First-principles data

## amorphous InGaZnO_x (In/Ga/Zn molar ratio 1/3/6), O atom (bonded to 2 Ga and 1 Zn; 2.44 Å from the defect) at interstitial H (charge -1; as H on metal; nearest metals Ga at 1.7 Å, Zn at 1.8 Å, Ga at 2.2 Å, Ga at 2.6 Å and In at 3.5 Å)
LAK on r²SCAN geometries results
remark: such values missed their lab check; a learned potential made the glass; usually not the lowest form at this charge; the sign means little, as η is near 1
oxygen-17 quadrupolar coupling C_Q: 4.06 MHz

## interstitial O near the a-HfO₂/a-InGaZn₄O₇ interface, 0.5 Å into the amorphous InGaZn4O7 from interface 1, bonded to 1 Ga + 1 Hf + 1 O at charge 0, bonded to 1 Ga + 1 Hf + 2 Zn at charge -2, Fermi level at the VBM of amorphous InGaZn4O7, against O2 molecules
DFT-HSE06 results
remark: one site in one model; not checked against measurements
E^f (q = 0): 0.48 eV
E^f (q = -1): 2.68 eV
E^f (q = -2): 4.39 eV

## alpha-quartz SiO₂, O–Sn defect pair (Oᵢ–Sn_Si), charge +2, C1 symmetry, atom: the defect's O, with 1 O as neighbours
DFT-r2SCAN results
Einstein frequency along the stiffest axis (all other atoms fixed): 1051 cm-1
Einstein-oscillator wavenumber ν̃_E for one atom vibrating along its second-stiffest axis in an otherwise rigid lattice: 216 cm-1
lowest principal Einstein frequency of the atom with the rest of the lattice held fixed: 97 cm-1

## gaseous dmap, name: 1-dimethylamino-2-propoxyl radical
binary-encounter-Bethe (BEB) theory on Hartree-Fock orbitals with an ωB97M-V threshold results
remark: not checked against measurements
incident electron energy at maximum ionization cross section: 81 eV

## an adlayer of MoCp on Mo(111), 1.55 nm² cell
RPBE//rev-vdW-DF2 results
remark: not checked against measurements; at best metastable in rev-vdW-DF2; a forced packing, past saturation; lies above a mixture of thinner and denser layers in rev-vdW-DF2
integral formation energy per adsorbate at 5.2 nm⁻², Mo(s)/CH₄(g)/H₂(g) references: 7.30 eV

## Fe-doped m-HfO₂ (P21/c), 18.8 cat% Fe, with 4.69% compensating O vacancies, stress-free, one quasi-random Hf26Fe6O61 cell
HSE06 on r²SCAN+rVV10 geometries results
remark: not checked against measurements
top of the occupied states relative to that of the polar Pca2_1 phase, anion-aligned: 0.02 eV
conduction band minimum relative to that of the polar Pca21 phase (aligned at the anions): -0.04 eV

## strontium-doped ZrO₂ in the polar Pca2_1 phase, Sr on 3.12% of cation sites with compensating V_O on 1.56% of O sites, (111) film at +2% biaxial strain, one quasi-random Zr31SrO63 cell, uniform polarization reversal through the tetragonal structure
HSE06 on r²SCAN+rVV10 geometries results
remark: not checked against measurements; the tetragonal structure is distorted; the reversed state isn't stable
energy barrier to the tetragonal phase: 20.2 meV per formula unit

## the 180° domain wall on (110) in polar orthorhombic (Pca21) ZrO2, with the tetragonal pattern reversed and the polar layers in register
LDA on r²SCAN+rVV10 geometries results
remark: not checked against measurements
domain wall energy: 151.4 mJ/m²
rigid-wall hopping barrier for one step, O staying in its cation tetrahedron: 474.4 mJ/m²

## amorphous In-Ga-Zn oxide (In:Ga:Zn = 1:2:1), mean spectrum of 8 random O atoms, defect-free, quenched sample 3, 1 eV broadening, energy scale calibrated to ZnO's measured peak
r²SCAN with a full core hole results
remark: such values missed their lab check; a learned potential made the glass
X-ray absorption onset E_onset at the O K edge (0.25 Mb criterion): 532.25 eV
O K-edge XAS intensity-weighted average energy (IWAE, 528–548 eV): 538.68 eV
photon energy of the 1st of 2 absorption maxima at the oxygen K edge: 534.3 eV
hν at the 2nd of 2 O K-edge absorption maxima: 538.1 eV

## P + K system (two neutral atoms in free space), lowest electronic state found, classical scattering by the repulsive part of the potential, by centre-of-mass energy
scalar-relativistic CCSD(T) results
remark: not checked against measurements
MTCS at 100 eV: 3.39 Å²
MTCS at 300 eV: 1.91 Å²
MTCS at 1000 eV: 0.815 Å²
MTCS at 3000 eV: 0.351 Å²

## CO adsorbed on amorphous InGaZnO4 with 6.9 OH per nm², coverage 0.86 per nm², reacted: CHO2 (with OH from the surface, on In and Zn)
rev-vdW-DF2//r²SCAN+rVV10 results
remark: not checked against measurements; one small patch, and a learned potential made the glass; the surface is metastable, as it has a lower form; other products may be lower
ΔE_ads, reactive, from the gas phase (exothermic < 0): -0.46 eV

## free-standing (100) slab of monoclinic (P21/c) Hf₀.₅Zr₀.₅O₂ with 6 cation layers, Hf and Zr in alternate planes, with 2 HF taken up on each face per 27 Å² cell
PBEsol on r²SCAN+rVV10 geometries results
remark: not checked against measurements; sensitive to the arrangement of H
absolute electrostatic potential energy difference between the vacuum regions on either side of the slab: 0.00 eV

## clean Si(001)-2x1, neutral P atom on Si's site, 2.36 nm² cell
RPBE//r²SCAN+rVV10 results
remark: r2SCAN+rVV10 missed its lab check
segregation energy to the 6th atomic layer from the 9th (negative = energetically favored): -0.12 eV

## m-HfO₂, N–F defect pair (Nᵢ–F_O), charge 0, at a 3-fold site of O, C1 symmetry, local vibrational mode: the only one, mainly a stretch of O-N
PBEsol at r²SCAN's lattice results
remark: its lab check passed, but had no case like this
ω_harm: 888 cm-1

## cubic Ta (space group Im3̄m), Ru solute–vacancy exchange jump into a neighboring Ta site, 2.86 Å jump with fractional vector 0.5, 0.5, 0.5
PBEsol + a wind-force scattering model results
remark: the same calculation in r2SCAN missed its lab check; its sign is often wrong in transition metals
electron-wind coefficient K = Z*_wind ρ for current along the jump (negative for a push along the electron flow): 90 uOhm cm

## interstitial H in amorphous In-Ga-Zn-O with an In:Ga:Zn atomic ratio of 3:2:1, mean over sites
HISS results
remark: a learned potential made the glass; not checked against measurements
(+1/-1) transition level below the conduction band minimum (only hydride configurations counted for charge -1): -0.66 eV